DFT results

CaSc2TiO6 [R3], (11-20) surface, ending in 2 O over O, from the bulk band edges
functional: HSE06
ionization energy: 7.16 eV

Zr3Si0.25As0.75 [P42/n], random alloy
functional: r2SCAN
volume: 20.7 Å³/atom